- S diffusion along the Σ11 [1-10] symmetric tilt boundary with a (113) boundary plane in fcc Cu: r2SCAN (remark: this method missed its lab check) activation energy for diffusion along [1-10] (including any defect formation energy) 1.27 eV, activation energy for diffusion along [33-2] (including any defect formation energy) 1.48 eV, activation energy difference relative to bulk diffusion, along the easiest direction -0.20 eV, difference between grain-boundary and bulk activation energies plus segregation energy (lowest-barrier direction) -0.57 eV